Simulation summary

formula	space group	case	method	E_form [eV per atom]
trigonal Sn2Pd2Ni2AuAg	P3m1	2 + 2 superlattice	PET-OMat-S (machine-learned potential)	-0.04